Computed values

At the r²SCAN+rVV10 level, Ba3Al2S6 [C2/c] shows an electron band mass of 1.60 mₑ. According to r²SCAN, V4CuGaC2 [P-6m2] has an interband ε2 at 3 eV of 14 and an interband ε2 at 5 eV of 12.